Computed values

Compound, Symmetry, Case, Functional, Remark, Result
AlAsC2Zr4, No. 187, -, HSE03, -, mean density of states in a window of roughly ±0.2 eV centred on EF 0.405 states/eV per atom
Al2CY6, No. 225, constrained to the Y6Al2O lattice, DFT (PBEsol), "doubtful: the average over energy may be far from the value at the Fermi level itself, and can even change the other way", mean density of states in a window of roughly ±0.2 eV centred on EF 0.647 states/eV per atom
Pt2PdAl, Fmmm, -, DFT (PBEsol), -, "mean density of states in a window of roughly ±0.2 eV centred on EF 0.526 states/eV per atom; arithmetic mean of the Voigt and Reuss shear moduli 70.70 GPa; E_VRH 192.1 GPa; Poisson's ratio (Voigt–Reuss–Hill average) 0.359; speed of sound (longitudinal, polycrystalline) 4.618 km s⁻¹; speed of sound (shear waves, polycrystal) 2.168 km s⁻¹"
In3AlN3As, Cm, -, DFT (r2SCAN), -, mean density of states in a window of roughly ±0.2 eV centred on EF 0.096 states/eV per atom
Cl4OOsTl, No. 12, +1% isotropic strain within the (100) plane, hybrid DFT (HSE06), -, mean density of states in a window of roughly ±0.2 eV centred on EF 0.302 states/eV per atom
Zr4PdAg, P4/mmm, -, r2SCAN+D3(BJ), -, mean density of states in a window of roughly ±0.2 eV centred on EF 0.478 states/eV per atom
Pd2TaTi, No. 99, -, rev-vdW-DF2, -, mean density of states in a window of roughly ±0.2 eV centred on EF 0.478 states/eV per atom; average Fermi velocity 4.084 10⁵ m/s
Ge2Pb7C, R3m, -, vdW-DF3-opt2, -, mean density of states in a window of roughly ±0.2 eV centred on EF 0.272 states/eV per atom
Ir5Ni, No. 123, -1% isotropic strain within the (110) plane, hybrid DFT (HSE06), -, mean density of states in a window of roughly ±0.2 eV centred on EF 0.652 states/eV per atom; energy relative to the unstrained structure 5.574 meV per atom; mean in-plane normal stress in the tension-positive convention -6.931 GPa
In3Al2N3Sb2, R3m, -, DFT (r2SCAN), -, mean density of states in a window of roughly ±0.2 eV centred on EF 0.168 states/eV per atom
Yb2ScInO, P4/mmm, -, HSEsol, -, mean density of states in a window of roughly ±0.2 eV centred on EF 0.203 states/eV per atom
NiRh2Zn3, No. 123, -, optB88-vdW, -, mean density of states in a window of roughly ±0.2 eV centred on EF 0.493 states/eV per atom
Hf2CuIr, Fm-3m, -, r2SCAN+rVV10, -, mean density of states in a window of roughly ±0.2 eV centred on EF 0.608 states/eV per atom
PbCd4SeTe4, I4/mmm, -, SCAN, -, mean density of states in a window of roughly ±0.2 eV centred on EF 0.316 states/eV per atom
Lu4N3, No. 139, -, vdW-DF2, -, mean density of states in a window of roughly ±0.2 eV centred on EF 0.325 states/eV per atom
Be2Ta, No. 191, -, DFT (LDA), -, mean density of states in a window of roughly ±0.2 eV centred on EF 0.315 states/eV per atom; average Fermi velocity 5.494 10⁵ m/s
HfSnV, No. 139, -, BLYP, -, mean density of states in a window of roughly ±0.2 eV centred on EF 0.727 states/eV per atom
HfTe4, P4/mcc, -, DFT (r2SCAN), -, mean density of states in a window of roughly ±0.2 eV centred on EF 0.169 states/eV per atom; arithmetic mean of the Voigt and Reuss shear moduli 23.74 GPa; E_VRH 56.41 GPa; second-order elastic constant C11 76.19 GPa; second-order elastic constant C12 17.00 GPa; second-order elastic constant C13 2.09 GPa
Ga2Ni4ScZr, No. 187, -, hybrid DFT (HSE06), -, mean density of states in a window of roughly ±0.2 eV centred on EF 0.550 states/eV per atom
HfZr4Ag, P4/mmm, -, LDA (VWN), -, mean density of states in a window of roughly ±0.2 eV centred on EF 1.143 states/eV per atom
LiPtTi4, No. 123, -2.4% isotropic strain within the (110) plane, DFT (LDA), -, mean density of states in a window of roughly ±0.2 eV centred on EF 0.584 states/eV per atom
Pd6SbSc, No. 123, -, r2SCAN+SOC, -, mean density of states in a window of roughly ±0.2 eV centred on EF 0.329 states/eV per atom
As4CdWZn2, No. 121, constrained to the MgZn2WAs4 lattice, DFT (r2SCAN), -, mean density of states in a window of roughly ±0.2 eV centred on EF 0.137 states/eV per atom
Pd5Se2Sn, No. 139, -1.5% isotropic strain within the (001) plane, r2SCAN+D3(BJ), -, mean density of states in a window of roughly ±0.2 eV centred on EF 0.347 states/eV per atom; energy relative to the unstrained structure 3.491 meV per atom; mean in-plane normal stress in the tension-positive convention -2.342 GPa
B19 AuCd, No. 51, constrained to the ZrAu lattice, DFT (LDA), -, mean density of states in a window of roughly ±0.2 eV centred on EF 0.309 states/eV per atom; average Fermi velocity 11.74 10⁵ m/s
RhZn2In, I-4m2, -, hybrid DFT (HSE06), -, mean density of states in a window of roughly ±0.2 eV centred on EF 0.238 states/eV per atom; average Fermi velocity 8.697 10⁵ m/s
Pt7Ni2, P-31m, +0.8% biaxial strain in the (11-20) plane, HSE12s, -, mean density of states in a window of roughly ±0.2 eV centred on EF 0.440 states/eV per atom; near-EF spin polarization -25.61 %; largest on-site spin moment 1.648 μB
C4HfMo2Si, No. 156, -, LAK, -, mean density of states in a window of roughly ±0.2 eV centred on EF 0.329 states/eV per atom
AuBa2CoN, No. 123, -, HLE17, -, mean density of states in a window of roughly ±0.2 eV centred on EF 0.504 states/eV per atom
Al2CoRu, No. 65, -, r2SCAN+rVV10, -, mean density of states in a window of roughly ±0.2 eV centred on EF 0.519 states/eV per atom
NbPd2, No. 139, -, TM, -, mean density of states in a window of roughly ±0.2 eV centred on EF 0.716 states/eV per atom; average Fermi velocity 3.272 10⁵ m/s
SbSeZr, No. 71, -, hybrid DFT (HSE06), -, mean density of states in a window of roughly ±0.2 eV centred on EF 0.143 states/eV per atom